Simulation summary

Compound & Symmetry & Case & Method & Remark & Substitution energy [eV] \\
\hline
rhombohedral Ta$_{3}$C$_{2}$ & No. 166 & Zr$_\text{Ta}$ center (6-fold site), sublattice concentration 1/21 & PBEsol & - & -0.53 \\
D019 Ti$_{3}$In & - & Zn$_\text{In}$ center, sublattice concentration 1/6 & r2SCAN+D3(BJ) & - & 0.54 \\
Ga5As3Sb2 & Cm & Te substituting for Sb, 1 in 6 & HSE06 & doubtful: it includes the strain energy of another functional's geometry & 0.64 \\
TiRh3 & Pm-3m & Pt substituting for Ti, 1 in 8 & r²SCAN & - & 2.71 \\
Ca4Zr3TaN8 & R-3m & Hf substituting for Zr, 1 in 6 & r²SCAN & doubtful & -0.16 \\
tetragonal KNaCdSnS$_{4}$ & No. 82 & Au$_\text{Cd}$ center, sublattice concentration 1/4 & r2SCAN+D3(BJ)-ATM & - & 1.97 \\
rhombohedral perovskite LaGaO$_{3}$ & - & Nd$_\text{La}$ center, sublattice concentration 1/6 & PBEsol & - & 0.49 \\
rhombohedral Lu$_{2}$C$_{3}$N$_{6}$ & No. 155 & As$_\text{N}$ center, sublattice concentration 1/18 & HSE06 & - & 2.58 \\
tetragonal TaPd & No. 129 & W$_\text{Ta}$ center, sublattice concentration 1/16 & PBEsol & - & 1.12 \\
Al6Ge5 & R-3c & Ag substituting for Ge (6-fold site), 1 in 20 & r2SCAN+rVV10+SOC & doubtful: it includes the strain energy of another functional's geometry & 1.18 \\
HfSnTe4 & Cmc21 & Se substituting for Te (site 4 of 4), 1 in 24 & r2SCAN+D3(BJ) & - & -0.39 \\
hexagonal La$_{5}$Pb$_{3}$S & No. 193 & Ga$_\text{Pb}$ center, sublattice concentration 1/12 & PET-OMat-S (machine-learned potential) & - & 0.60 \\
monoclinic Be$_{2}$Ge$_{2}$P$_{3}$As & No. 5 & Ga$_\text{Be}$ center, sublattice concentration 1/8 & rSCAN & doubtful: it includes the strain energy of another functional's geometry & 1.08 \\
tetragonal Al$_{4}$P$_{3}$As & No. 115 & Sn$_\text{Al}$ center (next to 4 P), sublattice concentration 1/16 & MACE-MPA-0 (machine-learned potential) & - & 1.43 \\
hexagonal CaRuO$_{3}$ & No. 182 & In$_\text{Ca}$ center, sublattice concentration 1/6 & SevenNet-l3i5 (machine-learned potential) & - & 3.37 \\
tetragonal RuNbO$_{4}$ & No. 113 & Se$_\text{O}$ center (next to 1 Nb and 2 Ru), sublattice concentration 1/16 & HSE06 & doubtful: the cell isn't fully relaxed & 3.36 \\
monoclinic Cs$_{3}$Li$_{2}$Br$_{5}$ & No. 8 & S$_\text{Br}$ center (3-fold site), sublattice concentration 1/15 & r²SCAN & - & 2.74 \\
monoclinic Ga$_{5}$AlAs$_{5}$Sb & No. 8 & S$_\text{Sb}$ center, sublattice concentration 1/4 & MACE-MPA-0 (machine-learned potential) & - & -0.74 \\
Sc6GaN7 & C2/m & S substituting for N (site 4 of 4), 1 in 21 & rev-vdW-DF2 & doubtful: it includes the strain energy of another functional's geometry & 1.12 \\
alpha-PbO2-type SnO$_{2}$ & - & P$_\text{O}$ center, sublattice concentration 1/16 & PBEsol & - & 5.34 \\
rhombohedral Y$_{3}$ScO$_{6}$ & No. 148 & Zn$_\text{Sc}$ center (site 1 of 2), sublattice concentration 1/4 & PBEsol & - & 7.37 \\
monoclinic TiWNi$_{2}$Si$_{2}$ & No. 11 & Cu$_\text{Ni}$ center (site 2 of 2), sublattice concentration 1/8 & PBEsol & - & 0.97 \\
rhombohedral BaTiO$_{3}$ & No. 160 & Na$_\text{Ti}$ center, sublattice concentration 1/7 & HSE06 & doubtful: it includes the strain energy of another functional's geometry & 11.95 \\
Sc2Pt2Ga & Immm & Si substituting for Ga, 1 in 6 & r²SCAN & - & 0.03 \\